DFT results

Task: estimate the PBE0-D3(BJ) on r2SCAN+rVV10 geometries result for the reaction Si-O + HBr → Si-Br + H-O of one molecule with one Si-O bond in Si40O40N18C10H14 model of amorphous SiOCN with 11 at.% hydrogen (attack on the Si of an SiO4 unit at one 1.63 Å bond chosen for a low saddle point, leaving O shared by 2 Si with a bridging angle of 144°) (remark: barely checked against measurements; the glass is a bond-switching model; probably about 0.2 eV too low, to judge by coupled cluster on molecules).
Answer: transition-state energy (relative to the free gas and the empty glass) 0.28 eV and activation barrier (from the molecule's lowest state beside the bond) 0.93 eV

Q: What does r2SCAN+rVV10 give for the reaction S-S + HCl → S-Cl + H-S of one molecule with one S-S bond in vitreous GeS2 (representative 2.06 Å S–S bond, attacked S with 1 S + 1 Ge neighbours, leaving S with 1 S + 1 Ge at 94° to the bond) (remark: barely checked against measurements; a learned potential made the glass; probably about 0.2 eV too low, to judge by coupled cluster on molecules)?
A: The transition-state energy (relative to the free gas and the empty glass) is 1.63 eV and the activation barrier (from the molecule's lowest state beside the bond) is 1.96 eV.

Task: estimate the rev-vdW-DF2 on r2SCAN+rVV10 geometries result for the reaction Ge-Ge + NH3 → Ge-NH2 + H-Ge of one molecule with one Ge-Ge bond in vitreous GeSe (d(Ge–Ge) = 2.6 Å for a single typical bond, attacked Ge: 3 Se, 1 Ge, leaving Ge: 2 Se, 1 Ge, at 94/103° to the bond) (remark: barely checked against measurements; a learned potential made the glass; probably about 0.2 eV too low, to judge by coupled cluster on molecules; the attacked bond doesn't fully break).
Answer: transition-state energy (relative to the free gas and the empty glass) 2.33 eV

Q: What does r2SCAN+rVV10 give for the reaction W-O + HF → W-F + H-O of one molecule with one W-O bond in vitreous WO3 (at one 1.71 Å bond picked for a low transition state, with the attacked W bonded to 5 O, and the leaving O to 1 W) (remark: barely checked against measurements; a learned potential made the glass; its cells are open ones, with large voids; probably about 0.2 eV too low, to judge by coupled cluster on molecules; the search is unsure in glasses with a metal; the attacked bond doesn't fully break; a higher saddle may lie on the way)?
A: The transition-state energy (relative to the free gas and the empty glass) is -0.51 eV and the activation barrier (from the molecule's lowest state beside the bond) is 0.06 eV.

Q: What does r2SCAN+rVV10 give for the reaction Si-H + H2S → Si-SH + H2 of one molecule with one Si-H bond in hydrogenated a-Si containing 10 atomic percent hydrogen (represented by H12Si108) (one bond chosen as typical (1.5 Å), attacked Si coordinated by 1 H and 3 Si, leaving H by 1 Si) (remark: barely checked against measurements; a learned potential made the glass; some cells of the glass have a lower form; probably about 0.2 eV too low, to judge by coupled cluster on molecules)?
A: The transition-state energy (relative to the free gas and the empty glass) is 1.90 eV.

Q: What does rev-vdW-DF2//r2SCAN+rVV10 give for the etch step (*O)SiF3 + HF(g) + NH3(g) → *OH + NH3(g) + SiF4(g) (HF breaking the last Si-O back bond, with NH3 as the proton's relay; once the site has reacted with 2 HF) on OH-terminated a-SiO2, 4.1 OH/nm² (1.45 nm² cell, Si site starting with 1.57, 1.57 and 1.57 Å bonds to F and one 1.59 Å bond to O) (remark: r2SCAN+rVV10 missed its lab check on barriers; a higher saddle may lie on the way; a lower path may exist; a structure isn't fully relaxed; one patch of a glass that a learned potential made; one site of one small amorphous model; the saddle covers only a later part of the step; the saddle may be that of another motion; the surface is metastable, as it has a lower form)?
A: The transition-state energy (relative to the separated reactants) is -0.75 eV.

Q: What does rev-vdW-DF2 on r2SCAN+rVV10 geometries give for the reaction P=O + H2 → P(H)-OH of one molecule with one P=O bond in phosphosilicate glass with one P to eight Si (modelled as Si32P4O74) (at one 1.45 Å bond picked as typical, with the attacked P bonded to O at 1.45, O at 1.57, O at 1.57 and O at 1.58 Å, and the double bond's O to 1 P) (remark: barely checked against measurements; the glass is a bond-switching model; probably about 0.2 eV too low, to judge by coupled cluster on molecules)?
A: The transition-state energy (relative to the free gas and the empty glass) is 2.20 eV and the activation barrier (from the molecule's lowest state beside the bond) is 2.33 eV.

Task: estimate the r2SCAN on r2SCAN+rVV10 geometries result for the reaction Si-O + HCl → Si-Cl + H-O of one molecule with one Si-O bond in Si40O70 model of amorphous SiOₓ with x = 1.75 (one Si–O–Si linkage of 135° picked for low TS energy, reacting bond 1.65 Å, with 3 O and 1 Si on the attacked Si and 2 Si on the leaving O) (remark: barely checked against measurements; the glass is a bond-switching model; probably about 0.2 eV too low, to judge by coupled cluster on molecules).
Answer: transition-state energy (relative to the free gas and the empty glass) 0.53 eV and activation barrier (from the molecule's lowest state beside the bond) 0.58 eV